Within r2SCAN+rVV10, a loss peak (mostly the free O-H stretch of hydrogen-bonded OH2 bonded to Mg) in the infrared difference spectrum (after less before, reacting groups only, field normal to the surface, 20 cm-1 line width) of the step Mg-O-H* + Hf(NMe2)4 → Mg-O-Hf(NMe2)3* + HNMe2 (earlier: MgCp2 binds at O-H and loses Cp as CpH, then H2O replaces the grafted group's Cp with OH, releasing CpH) on α-cristobalite SiO₂(101) surface with 4.9 single silanol groups per nm² (1.6 nm² per periodic cell) (remark: not checked against measurements; other bonds also changed, which the equation doesn't show; the product may have lower forms) is found to have an I_IR lost per cell (one line of equal height) of 36 km/mol.